Within r2SCAN, Si in place of an interfacial Al atom in the NiAl(110)/Ru(0001) coincidence cell (substituting on the most compressed Al site, one solute atom per 0.93 nm², matched at 8:15 surface cells, rotated by 30°, Ru strained by -0.2% and -2.2%) (remark: not checked against measurements; an idealized interface, with no sites tried inside the Ru) is found to have a segregation energy from a substitutional site in bulk NiAl (negative if bound) of -0.19 eV. Ga-site Cd at the (111) ISF in cubic GaN [F-43m] (charge -1) was studied in PBEsol on r²SCAN geometries (remark: not checked against measurements), where its segregation energy (on the site nearest the fault plane, negative if bound, from the side of the polar fault on which the guest's energy is lower) equals 0.102 eV and its segregation energy (on the lowest site near the fault, negative if bound, from the side of the polar fault on which the guest's energy is lower) equals -0.005 eV. Within ωB97M-V//ωB97X-D3(BJ), gaseous WCl(NH2) (name: amidochlorotungsten) (remark: a ground state's spin is unsure) is found to have a W 5d share of the orbital emptied by vertical ionization of 78 %, a Cl 3p share of the orbital emptied by vertical ionization of 16 % and a root-mean-square radius of the orbital emptied by vertical ionization of 1.5 Å. Within r²SCAN with semicore states, an In atom (bonded to 5 O at 2.05 to 2.35 Å) in amorphous InGaZnO4 of low density (5.24 g/cm³) (defect-free, quenched sample 3) (remark: such values missed their lab check, which had only other elements; a learned potential made the glass) is found to have a quadrupole coupling C_Q of ¹¹⁵In of 121 MHz. gaseous MoCpMe(CO) (name: carbonyl(cyclopentadienyl)(methyl)molybdenum) was studied in ωB97M-V without VV10//ωB97X-D3(BJ) (remark: not checked against measurements; a ground state's spin is unsure), where its mean static electronic polarizability equals 18.4 Å³. Within RPBE on rescaled rev-vdW-DF2 geometries, F in place of one Ni atom 3.8 Å below the Ni-terminated δ-Ni2Si(100) surface (axes b < a < c, F relaxes off the site) (remark: the same calculation in rev-vdW-DF2 missed its lab check on pure metals; the clean slab may be magnetic) is found to have a substitution energy (F taken from gaseous HF minus ½ H2, Ni returned to ferromagnetic solid Ni) of 3.02 eV. Within r²SCAN+rVV10, V(NMe2)4 adsorbed on α-cristobalite SiO2(101) with 4.9 single silanols per nm² (coverage 0.61 per nm², intact) (remark: at best metastable, as a reacted form is lower in r2SCAN+rVV10) is found to have a shortest hydrogen bond (O-H···N, from the surface's H to the acceptor) of 1.59 Å, a largest change in V-N bond length on adsorption of 0.054 Å and a largest change in C-N bond length on adsorption of 0.017 Å. Within PBEsol, anatase TiO2 with 2 Y for Ti and 1 Mo for Ti in 8 formula units (lowest arrangement found, stress-free, space group P1, the ideal anatase cell's axes a ≤ b) (remark: the same calculation in r2SCAN+rVV10 missed its lab check; the anatase cell is partly reconstructed; the cell is polar, so this may be a frozen ferroelectric's response) is found to have a soft-mode frequency along a of 224 cm-1, a soft-mode frequency along b of 62 cm-1, a soft-mode frequency along c of 146 cm-1, a soft-mode share of the ionic permittivity along a of 0.17, a soft-mode share of the ionic permittivity along b of 0.18 and a soft-mode share of the ionic permittivity along c of 0.11. Within rev-vdW-DF2, N in place of one Rh atom 4.5 Å below the stepped Rh(211) surface (N relaxes off the site) is found to have a height of N above the clean surface's top atoms of -2.87 Å, a displacement of N from the lattice site of 2.04 Å, a distance from N to the nearest Rh of 1.95 Å, a Bader charge of N of -0.77 e and a largest displacement of a host atom of 0.18 Å. Within HSE06, substitutional P on the O site (P_O) in monoclinic HfO2 [P2_1/c] (on the O site with 4 Hf neighbours at a mean 2.20 Å, net spin 0 μB at charge +3 and 1 μB at charge +2, in a metastable form at charge +2) (remark: it has rearranged away from the named sites; one charge is never the lowest (negative U); the host also self-traps holes; such values missed their lab check) is found to have an emission width at 0 K (hole capture at charge +2) of 0.51 eV. Within rev-vdW-DF2 on r²SCAN+rVV10 geometries, the reaction Si-O + H2 → Si-H + H-O of one molecule with one Si-O bond in hydrogen-free a-SiOC containing 9 at.% carbon (Si42C10O64 cell) (at one 1.61 Å bond picked as typical, with the attacked Si bonded to 4 O, and the leaving O to 2 Si at an angle of 121° to the bond) (remark: not checked against measurements; the glass is a bond-switching model) is found to have an energy of the molecule beside the bond before it reacts (relative to the free gas and the empty glass) of -0.15 eV. the reaction HCl* → Cl* + H* on Si-terminated C54-TiSi2(111) precovered with 7.3 Cl per nm² (1.36 nm² cell) was studied in optB88-vdW//rev-vdW-DF2 (remark: not checked against measurements; the surface itself rearranges; the layer rearranges into a lower form than its reference; an adsorbed state may be short-lived; the layer has a lower arrangement that the search missed; may include a further rebuilding of the surface), where its reaction energy (each species adsorbed separately) equals -1.09 eV. Within LAK on r²SCAN geometries, an In atom (bonded to 5 O; 2.74 Å from the defect) at an O vacancy holding one H (charge +1; as H on metal; the missing O was bonded to 3 In and 1 Zn; nearest metals Zn at 2.0 Å, In at 2.2 Å, In at 2.2 Å, In at 2.7 Å and Zn at 3.3 Å) in amorphous In-Zn oxide (In:Zn = 1:1) (remark: such values missed their lab check, which had only other elements; a learned potential made the glass) is found to have a quadrupole coupling C_Q of ¹¹⁵In of -263 MHz. the reaction SiFI2* → SiI2* + F* on Si-terminated NbSi2(10-12) was studied in optB88-vdW//rev-vdW-DF2 (remark: the same calculation in rev-vdW-DF2 missed its lab check), where its activation barrier from the adsorbed reactant equals 0.60 eV. Within HSE06-D3(BJ)//r²SCAN+rVV10, the reaction Si-H* + MoO2Cl2 → Si-MoO2Cl* + HCl (ligand exchange on a hydrogen-ended surface) on H-terminated Si(100)-(2×1) with one H per dimer atom (1.18 nm² cell) (remark: not checked against measurements) is found to have an activation barrier (from the adsorbed state) of 1.25 eV, a transition-state energy (relative to the separated reactants) of 0.61 eV, a reverse barrier (from the adsorbed products) of 0.54 eV and an overall barrier (largest rise from any state to a later one, desorption included) of 1.25 eV. Within r²SCAN+rVV10, ZrO2:Ti (Pca2₁, Ti on 6.25% of cation sites) (stress-free, one quasi-random Zr30Ti2O64 cell, uniform polarization reversal with the polar and spacer layers swapping roles) (remark: the band's highest image may be no saddle; another path to the same state is lower) is found to have a volume per cation site (at the transition state) of 36.38 Å³ and a computed band gap (at the transition state) of 3.95 eV. Within PBEsol (partly with r²SCAN force constants) + T-matrix and Boltzmann transport, substitutional Zn on the Al site (Zn_Al) in α-Al2O3 [R-3c] (charge -1, no free-carrier scattering, 1e20 defects/cm³, averaged over directions) (remark: the same calculation in r2SCAN missed its lab check on dopants that give free carriers; the defect's scattering is probably a little low) is found to have a lattice thermal conductivity at 200 K of 49.4 W/(m K), a lattice thermal conductivity at 400 K of 21.4 W/(m K) and a lattice thermal conductivity at 600 K of 14.3 W/(m K). Within rev-vdW-DF2 on r²SCAN+rVV10 geometries, single Pt atom on free-standing monolayer 1H-MoS2 with a single Mo vacancy (remark: not checked against measurements; leaving the opening costs more) is found to have a barrier to pass through the sheet from its deepest site of 0.66 eV. Within rev-vdW-DF2, SiCl2 on Si-precovered Ru(0001) (15.7 Si/nm²) (1.02 nm² cell) (remark: this method missed its lab check on clean surfaces; the layer is metastable) is found to have an adsorption energy (negative if bound) of -2.14 eV and a change in adsorption energy from the clean surface (positive if weaker) of 1.22 eV. Within PBEsol + defect scattering theory, V on Al's site in NiAl [Pm-3m] (remark: not checked against measurements) is found to have a residual resistivity in the dilute limit of 11.6 μΩ cm per at.%. *CH3CHC(O)CHCHCHCH + *O → *CH2CHC(O)CHCHCHCH + *OH on Ni(111) was studied in harmonic transition-state theory on r²SCAN+rVV10//rev-vdW-DF2 (remark: the same calculation in rev-vdW-DF2 missed its lab check on barriers; close to its periodic image, so may depend on the cell's size), where its log10 of the forward rate constant in s⁻¹ (200 °C, per site at unit coverages) equals 1.9, its log10 of the forward rate constant in s⁻¹ (300 °C, per site at unit coverages) equals 3.8, its log10 of the forward rate constant in s⁻¹ (400 °C, per site at unit coverages) equals 5.2 and its log10 of the backward rate constant in s⁻¹ (300 °C, per site at unit coverages) equals 1.7. One Cl2 molecule in BPSG dielectric containing three boron and two phosphorus atoms per 14 silicon atoms (represented by Si28B6P4O75) was studied in transition-state theory on rev-vdW-DF2 on r²SCAN+rVV10 geometries (remark: not checked against measurements; the glass is a bond-switching model; uncertain by an order of magnitude or more; a real film may be far more permeable; in some cells a lower path may be missing), where its log10 of the permeability in mol/(m s Pa) (dilute gas, 200 °C, median over 5 cells) equals -31.3, its log10 of the permeability in mol/(m s Pa) (dilute gas, 400 °C, median over 5 cells) equals -26.7 and its log10 of the permeability in mol/(m s Pa) (dilute gas, 900 °C, median over 5 cells) equals -22.0. Within scalar-relativistic LDA, an isolated system of one neutral nickel atom and one neutral yttrium atom (lowest electronic state found, relative to the separate atoms) (remark: not checked against measurements) is found to have an interaction energy (0.25 Å apart) of 11039.6 eV, an interaction energy (0.3 Å apart) of 7179.8 eV, an interaction energy (0.35 Å apart) of 4774.5 eV, an interaction energy (0.4 Å apart) of 3325.2 eV, an interaction energy (0.45 Å apart) of 2376.8 eV and an interaction energy (0.5 Å apart) of 1729.4 eV. the wet-etch step in which aqueous F⁻ breaks the Si-Ge bond of the SiGe cluster model SiH(GeH3)2-GeH3 (3 further explicit waters, etchant at 1 mol/L, associative path) was studied in ωB97M-V/SMD//B3LYP-D4 (remark: this method missed its lab check; ωB97M-V's barriers for Ge and SiGe are far above those from measured etch rates), where its gas-phase electronic part of the Gibbs energy barrier at 25 °C equals -30.2 kJ/mol, its continuum solvation part of the Gibbs energy barrier at 25 °C equals 73.6 kJ/mol, its zero-point part of the Gibbs energy barrier at 25 °C equals -6.7 kJ/mol, its thermal enthalpy part of the Gibbs energy barrier at 25 °C equals -0.2 kJ/mol and its entropic (-TΔS) part of the Gibbs energy barrier at 25 °C equals 56.6 kJ/mol. Within transition-state theory on optB88-vdW//r²SCAN+rVV10, the reaction O-H* + MoF6 → O-MoF5* + HF on OH-terminated disordered RuO2 layer on Ru(0001) at 3.8 OH/nm², modelling native ruthenium oxide (1.57 nm² cell, gas at 10 Pa) (remark: not checked against measurements; its electronic state is in doubt; one patch of a glass that a learned potential made; the reference surface relaxed to a lower form) is found to have a Arrhenius activation energy of desorption of the gaseous product (250 °C) of 0.59 eV and a log10 of the rate constant of desorption of the gaseous product in s⁻¹ (250 °C) of 10.2. Within r²SCAN-D4/SMD//B3LYP-D4, the rupture of the silicon-silicon dimer bond of SiF-Si by the aqueous HF2⁻ anion in a model silicon cluster (a nine-atom cage taken from Si(100) and passivated with hydrogen) (3 further explicit waters, etchant at 1 mol/L, associative path) (remark: this method missed its lab check) is found to have a Gibbs energy of the product complex relative to the separated reactants (25 °C) of -97.5 kJ/mol. Within HSE06, polar o-Hf0.5Zr0.5O2 co-doped with cation-site Al (3.12%) and anion-site F (1.56%) (stress-free, one quasi-random Zr16Hf15AlO63F cell, single domain, axis 1 the long one and 3 along the polarization as counted from fluorite) (remark: not checked against measurements) is found to have a piezoelectric constant d33 of -1.6 pm/V, a piezoelectric constant d31 of -5.4 pm/V, a piezoelectric constant d32 of -1.9 pm/V, a piezoelectric constant d15 of -5.3 pm/V, a piezoelectric constant d24 of 6.1 pm/V and a piezoelectric constant d33,f of a clamped film (along c) of -3.42 pm/V. Within r²SCAN+rVV10//rev-vdW-DF2, SiI2 adsorbate on Mo3Si(110), Si-terminated (remark: the same calculation in rev-vdW-DF2 missed its lab check on binding energies; some starts fell apart, so it may be short-lived) is found to have a harmonic free energy of adsorption at 10 Pa (200 °C) of -1.73 eV, a harmonic free energy of adsorption at 10 Pa (300 °C) of -1.47 eV and a harmonic free energy of adsorption at 10 Pa (400 °C) of -1.21 eV. L10 PdZn [P4/mmm] ((001) top surface, current along [100], single crystal with fully diffuse surfaces) was studied in r²SCAN + a Boltzmann size-effect model (remark: not checked against measurements; its bulk resistivity comes from a calculation that missed its lab check), where its square-wire resistivity at 295 K (5 nm wide) equals 46.9 μΩ cm, its square-wire resistivity at 295 K (10 nm wide) equals 26.1 μΩ cm and its square-wire resistivity at 295 K (20 nm wide) equals 15.4 μΩ cm. an interstitial O2 molecule in amorphous In-Ga oxide (In:Ga = 1:2) (at a site beside a void where it rests at charge 0 as a triplet O2 molecule, with O bonded to no metal, and O bonded to no metal) was studied in DD-PBE0 (remark: a learned potential made the glass; not checked against measurements, and a related check on crystals missed; one site in one model), where its transition level below conduction band (0/-2) equals 1.48 eV, its transition level below conduction band (0/-1) equals 1.92 eV and its transition level below conduction band (-1/-2) equals 1.04 eV. the formation of the Ir(PF3)3⁺/PF3⁻ ion pair in electron collisions with free Ir(PF3)4 molecules was studied in B2GP-PLYP-D3(BJ)//ωB97X-D3(BJ) (remark: not checked against measurements), where its thermochemical threshold energy at 0 K equals 9.70 eV. Within r²SCAN+rVV10, Ruddlesden-Popper Sr2TiO4 with 1 Pb for Sr in 4 formula units (stress-free, space group Cm) (remark: not checked against measurements) is found to have an effective coordination number of Pb of 6.7, a largest displacement of Pb from its ideal site of 0.23 Å, a mean bond length of Ti of 1.954 Å, a shortest bond of Ti of 1.889 Å, an effective coordination number of Ti of 5.9 and a largest displacement of Ti from its ideal site of 0.06 Å.